First-principles data

* SrCaFeNbO6 [Cc], (010) surface: DFT-r2SCAN surface energy 1.25 J/m2
* K3Na2SiP3 (010) [P21/c, no. 14]: DFT-r2SCAN surface energy 0.26 J/m2
* Ni3SnN (111) [Pm-3m, no. 221], without spin polarization: DFT-r2SCAN surface energy 0.89 J/m2
* Fe2CuBe2Al (102) [P4/mmm, no. 123]: DFT-r2SCAN surface energy 2.08 J/m2
* Al3CrO6 [R32], (01-18) surface: r²SCAN+U surface energy 1.83 J/m2
* half-Heusler MgCuSb [F-43m], (110) surface: DFT-r2SCAN surface energy 0.83 J/m2
* Bi3RhZrIr3O14 (010) [C2/m, no. 12]: DFT-r2SCAN surface energy 1.23 J/m2
* Er6CoBr10 [P-1], (010) surface: r²SCAN+rVV10 surface energy 0.21 J/m2
* iron ditelluride (FeTe2) [Pa-3, no. 205], (210) slab: r²SCAN+rVV10 surface energy 0.51 J/m2
* LaTcO2N (101) [Pnma, no. 62]: DFT-r2SCAN surface energy 1.37 J/m2
* dimagnesium silicate (Mg2SiO4) [Pbam, no. 55], (011) slab: DFT-r2SCAN surface energy 1.19 J/m2
* YRhSb (10-11) [P-62m, no. 189]: DFT-r2SCAN surface energy 1.13 J/m2